Simulation summary

crystal, symmetry, system, method, remark, result
gaseous Ga(NH2)3⁺, -, "doublet, cation of: triamidogallium", ωB97X-D3(BJ), -, stockholder (Hirshfeld) charge on Ga 0.71 e; lowest Hirshfeld charge on a single amido ligand -0.05 e; most positive Hirshfeld (stockholder) charge on any NH₂ ligand 0.39 e; spin population (Hirshfeld) of the gallium atom 0.02; minimum Hirshfeld spin population on a single amido ligand 0.03; maximum Hirshfeld spin population (α − β) of one NH₂ fragment 0.92
reduced-density amorphous InGaZnO4 (ρ = 4.75 g cm⁻³), -, "In atom (neighbours O at 2.12, 2.13, 2.16, 2.22 and 2.54 Å; H at 2.03 Å; nearest metal Zn at 3.00 Å; 2.03 Å from the defect) at an O vacancy holding one H (charge +1; as H on metal; the missing O was bonded to 3 In; nearest metals In at 2.0 Å, In at 2.2 Å, In at 2.3 Å, Ga at 3.2 Å and Zn at 3.6 Å)", HSE06 ΔSCF on r2SCAN geometries, "not checked against measurements; a learned potential made the glass; without the cell's charged background, about 0.2 eV higher per unit of positive charge", In 3d core-level shift (CLS) from the mean In binding energy in the pristine film 0.49 eV
Ru, P63/mmc, "free-standing 1.22 nm diameter [0001] nanowire, 37 atoms per repeat", DFT-r2SCAN, "not checked against measurements; magnetic here, unlike the bulk, perhaps spuriously", "E − E_bulk per atom at 0 K 0.957 eV atom⁻¹; energy relative to bulk, normalised to the nominal surface area (T = 0 K) 3.46 J m⁻²"
diamond cubic elemental silicon, -, "Ag substitutional, +1 charge state, 1 × 10²⁰ defects per cm³, excluding phonon scattering by free carriers", PBEsol (partly with r2SCAN force constants) + T-matrix and Boltzmann transport, "the same calculation in r2SCAN missed its lab check on dopants that give free carriers; rough, as its electronic state depends on the k-points; the force constants are rough; sensitive to a small gap between the defect's levels", average inverse relaxation time for phonon-defect scattering at 1 THz (mass term only) 0.31 ns⁻¹; average inverse relaxation time for phonon-defect scattering at 1.5 THz (mass term only) 2.3 ns⁻¹; average inverse relaxation time for phonon-defect scattering at 2 THz (mass term only) 14 ns⁻¹; average inverse relaxation time for phonon-defect scattering at 3 THz (mass term only) 170 ns⁻¹; average inverse relaxation time for phonon-defect scattering at 4 THz (mass term only) 54 ns⁻¹; average inverse relaxation time for phonon-defect scattering at 6 THz (mass term only) 47 ns⁻¹
amorphous SiO2 with 4.1 OH per nm², -, "(1-ethyl-1,4-cyclohexadiene)(ethylbenzene)ruthenium adsorbed on a full inhibitor layer of butylphosphonic acid (bound by BuPO3H2 + OH* → PC4H10O3* + H2O; 3.4 per nm²), 1.45 nm² cell", transition-state theory on rev-vdW-DF2//r2SCAN+rVV10, not checked against measurements; one patch of a glass that a learned potential made; the slab has a lower form; with estimated vibrations, Arrhenius parameter Ea of molecular desorption at 250 °C 0.64 eV; log10(k_des/s⁻¹) for molecular desorption at 150 °C 11.4; log10(k_des/s⁻¹) for molecular desorption at 250 °C 12.9
GaN (P63mc) with Si on 2.08% of the N sites (9.2×10²⁰ cm⁻³), -, "periodic array of neutral dopants, at the undoped r2SCAN lattice", DFT-r2SCAN, not checked against measurements, average linear lattice expansion if the cell were free to relax 0.517 %; c-axis lattice strain upon cell relaxation 0.696 %; relative change in lattice parameter perpendicular to c at zero stress 0.427 %; fractional lattice constant change divided by dopant number density 5.64 Å³; calculated band gap change due to dopant-induced lattice strain alone -0.113 eV
"AlN(0001) with 75% of the surface Al atoms terminated by NH2 and 25% by NH3, after adsorption of 6.0 HF/nm²", -, 1.00 nm² surface cell, r2SCAN+rVV10, the polar slab has an unscreened field, "Q_Bader (mean, before modification) of surface Al that ends up bonded to 1 added F 2.50 e; ⟨q_Bader⟩ after modification, surface Al coordinated by 1 added F 2.53 e; mean Al–N back-bond length before modification, for back bonds that stay intact, surface Al bonded to 1 of the added F 1.893 angstrom; average backbond length to N after the modification for surface Al bound to 1 of the added F (intact backbonds only) 1.884 angstrom"
the gas-phase dissociative ionization e⁻ + As(OMe) → As⁺ + OCH3 + 2 e⁻, -, -, CCSD(T)//ωB97X-D3(BJ), not checked against measurements; an atom's spin-orbit lowering may be too small, thermodynamic energy threshold E_thr at 0 K 12.45 eV
titanium mononitride (TiN), "Fm-3m, No. 225", "vacancy-mediated migration of Pd, substitutional on the N site, paired with V_N", optB86b-vdW on r2SCAN geometries, not checked against measurements, solute–vacancy binding energy (positive = attractive) 0.04 eV
the gas-phase dissociative ionization e⁻ + GeCl3(NC4H8) → GeCl3⁺ + NC4H8 + 2 e⁻, -, ligand: pyrrolidino, r2SCAN-D4//ωB97X-D3(BJ), not checked against measurements, thermodynamic energy threshold E_thr at 0 K 11.31 eV
dissociation of adsorbed MoI into adsorbed Mo and I on Mo(111), -, -, rev-vdW-DF2, -, Mo-I bond length in the transition state (breaking bond) 4.20 angstrom; modulus of the imaginary harmonic frequency of the transition structure on a rigid slab 32 1/cm; total net Bader charge of the adsorbed species in the TS geometry -0.58 e; E_ZPE(TS) − E_ZPE(IS) 0.00 eV
interstitial O in amorphous In-Ga-Zn oxide (In:Ga:Zn = 1:1:2), -, "at a site where it rests at charge 0 as a peroxide ion, with O bonded to Ga at 1.96 Å, Zn at 2.06 Å, and O bonded to Ga at 1.88 Å, Zn at 1.93 Å", DD-PBE0, "a learned potential made the glass; not checked against measurements, and a related check on crystals missed; a single hole may be bound too weakly; one site in one model", defect correlation energy U_eff -0.52 eV
4H-carborundum, -, "interstitial N atom, 4H polytype, charge +2, spin 1/2, about Cs symmetry, nucleus: C with 4 Si at 1.84 to 1.90 Å, 3.66 Å from the atom with the most spin, mean of 4 alike", DD-PBE0 on HSE06 geometries, -, ¹³C Fermi contact term a 7.73 MHz; dipolar ¹³C hyperfine coupling constant T (A∥ = a_iso + 2T) 2.87 MHz; Voronoi spin population of the atom 0.025 electrons
B2 AuY, -, at the r2SCAN equilibrium geometry, PBEsol + Boltzmann transport with a constant mean free path, the same calculation in r2SCAN missed its lab check, ordinary low-field Hall coefficient RH at 295 K (negative for electrons) 0.859 ×10⁻¹⁰ m³/C
bulk ZrF4, C2/c, etch reaction ZrF4(s) + CF3COOH(g) → ZrF3(CF3COO)(g) + HF(g), r2SCAN+rVV10, -, overall energy of reaction per atom etched 2.85 eV
rutile stannic oxide, -, "N incorporated on the O sublattice, charge 0, spin 1/2, about C2v symmetry, nucleus: Sn with 6 O at 2.04 to 2.07 Å, 4.7 Å from the atom with the most spin", r2SCAN on HSE06 geometries, the isotropic part lacks core polarization, isotropic component of the tin-119 hyperfine tensor 30.2 MHz; axial hyperfine parameter b(¹¹⁹Sn) in A∥ = a + 2b 0.70 MHz
appearance of Cl⁺ from gaseous GeCl3(OAc) under electron impact (co-products: GeCl2(OAc) + 2 e⁻), -, -, ωB97M-V//ωB97X-D3(BJ), not checked against measurements, thermodynamic energy threshold E_thr at 0 K 16.75 eV
interstitial H near the interface of Si4O5N2 on Si(001), -, "0.5 Å into the amorphous Si4O5N2 from interface 1, bonded to 1 Si at charge +1, bonded to 1 Si at charge -1", DFT-HSE06, "one site in one model; the H stays a proton, with its electrons on the stack's own atoms", "net spin moment of the cell at charge 0 1 Bohr magnetons; length of the shortest bond formed by the H atom, with N, charge state 0 1.015 angstrom; IAO charge of the H atom, charge state 0 0.31 e; largest Hirshfeld-projected spin on any one atom, an Si atom, charge state 0 0.50 Bohr magnetons"
amorphous indium gallium zinc oxide with an atomic ratio of In:Ga:Zn = 2:1:1, -, "Zn atom (neighbours O at 1.95, 2.00 and 2.01 Å; H at 1.65 Å; nearest metal Zn at 3.02 Å; 1.65 Å from the defect) at an O vacancy holding one H (charge -1; as H on metal; the missing O was bonded to 1 In, 1 Ga and 2 Zn; nearest metals In at 1.8 Å, Zn at 2.0 Å, Zn at 2.3 Å, Ga at 2.7 Å and Ga at 3.5 Å)", HSE06 ΔSCF on r2SCAN geometries, "not checked against measurements; a learned potential made the glass; it may ionize in a larger cell; metals trap two of the electrons, and in HSE06 such forms are almost never as stable as charge +1; without the cell's charged background, about 0.2 eV higher per unit of positive charge", Zn 2p core-level shift (CLS) from the mean Zn binding energy in the pristine film 0.29 eV
ordered Hf0.5Zr0.5O2, "Pc, No. 7", "C incorporated on the O sublattice next to N incorporated on the O sublattice, atomically ordered alloy, global-minimum geometry for each charge state q", DFT-HSE06, not checked against measurements, V_rel (q = 0) 3.5 Å³
Au5Ba, "P6/mmm, No. 191", at the r2SCAN equilibrium geometry, r2SCAN+SOC + Boltzmann transport with a constant mean free path, the same calculation in r2SCAN missed its lab check; so anisotropic that a polycrystal's value can lie far from the mean, effective carrier density derived from the magnitude of the averaged Hall coefficient at 295 K 2.98 ×10²² cm⁻³; Hall mobility μH at 295 K per nanometer of mean free path 1.39 cm2/V·s
a-Al2O3 slab with 7.2 surface OH per nm², -, "reaction C5H15N2OSi* + H* → C5H16N2OSi at a full inhibitor layer of tris(dimethylamino)(methyl)silane (bound by SiMe(NMe2)3 + H* → SiC5H15N2* + C2H7N; 1.8 per nm²), 1.11 nm² supercell", transition-state theory on optB88-vdW//r2SCAN+rVV10, r2SCAN+rVV10 missed its lab check on layers' densities and losses; one patch of a glass that a learned potential made; the slab has a lower form, "log10 of the net turnover frequency in s⁻¹ at 150 °C, neglecting competing reactions -3.1; log10 of the net turnover frequency in s⁻¹ at 250 °C, neglecting competing reactions 1.3; log10 of the net turnover frequency in s⁻¹ at 350 °C, neglecting competing reactions 4.3; log10 of the net turnover frequency in s⁻¹ at 450 °C, neglecting competing reactions 6.5"
amorphous indium gallium zinc oxide with an atomic ratio of In:Ga:Zn = 2:2:1, -, "O atom (bonded to 3 In at 2.06 to 2.10 Å), defect-free, melt-quenched sample 2", DFT-r2SCAN, such values missed their lab check; a learned potential made the glass, ¹⁷O NMR quadrupolar coupling parameter C_Q 5.35 MHz; η (EFG) 0.22
Pt(111) with 8.4 O per nm² on its terrace, -, "etch step *PtO + *O → PtO2(g) (the Pt is an adatom, and takes O from the terrace), 1.07 nm² cell", r2SCAN+rVV10, the saddle may be that of another motion, ZPE correction to the activation energy -0.02 eV